First-principles data

Mn$_2$TiS$_4$ [No. 12]; DFT (r2SCAN); Neel temperature: 68 K; mean field temperature: 170 K; magnon bandwidth: 19 meV
La$_2$MgMnO$_6$ [No. 148], T = 600 K; r2SCAN+U; cubic forces at classical thermal displacements percent of harmonic: 18; four phonon percent of heat carrying phonons scattering: 27; tunnelling percent of conductivity: 36
MgOs3B4 [Cmcm], electrons; HSE06 + spin-orbit coupling; Seebeck coefficient at 300 K (doping 1e+18 per cm³): 0 μV/K; Seebeck coefficient at 300 K (doping 1e+19 per cm³): 0 μV/K; Seebeck coefficient at 300 K (doping 1e+21 per cm³): 3 μV/K
SrFeN$_2$ [No. 14]; DFT (r2SCAN); electrons per atom (filled shells, Fe 3d): 6.2; band centre from the Fermi level (filled shells, Fe 3d): -3.81 eV; electrons per atom (filled shells, N 2p): 4.3; band centre from the Fermi level (filled shells, N 2p): -3.74 eV
CdZn$_2$Te$_3$ [No. 9], Gd$_{\mathrm{Cd}}$; r2SCAN+rVV10 with HSE06 band edges (remark: further charges may be stable; 4f levels left out); transition level above valence band (+1/-1): 1.92 eV; transition level below conduction band (+1/-1): 0.09 eV
Pb$_2$ZrTiO$_6$ [No. 107], negative charge carriers (e⁻); HSE06 + spin-orbit coupling; Seebeck coefficient at 300 K (doping 1e+18 per cm³): -362 μV/K; Seebeck coefficient at 300 K (doping 1e+19 per cm³): -174 μV/K; Seebeck coefficient at 300 K (doping 1e+20 per cm³): -51 μV/K; Seebeck coefficient at 300 K (doping 1e+21 per cm³): -45 μV/K
MnSi [No. 14]; r2SCAN + spin-orbit coupling; orbital moments (spins along [0.88 0 1], Mn): 0.028 μB; orbital moments (spins along b, Mn): 0.027 μB
C30H15IN9 [P1]; r2SCAN+rVV10; energy above hull: 381 meV/atom; cohesive energy: 5.43 eV/atom; formation energy with spin-orbit coupling: 0.219 eV/atom
Ca$_2$LaIr [No. 62], 193Ir nuclear gamma resonance (NGR) spectrum; DFT (r2SCAN); quadrupole splitting (Ir): -3.78 mm/s; field gradient Vzz (Ir): -22.6 ×10²¹ V/m²; field gradient's asymmetry (Ir): 0.73
Sc$_2$FeAuC [No. 123], 197Au nuclear gamma resonance (NGR) spectrum; DFT (r2SCAN); quadrupole splitting (Au): 0.50 mm/s; field gradient Vzz (Au): 4.75 ×10²¹ V/m²; field gradient's asymmetry (Au): 0.00
Ca$_2$MgIr$_3$ [No. 194]; DFT (r2SCAN); field gradient Vzz (Ir): -24.6 ×10²¹ V/m²; field gradient's asymmetry (Ir): 0.54; quadrupole coupling size (Ir): 486 MHz; highest NQR line (Ir): 254 MHz
Ti3Mn2Au [P4/mmm]; DFT (r2SCAN); energy above hull: 42 meV/atom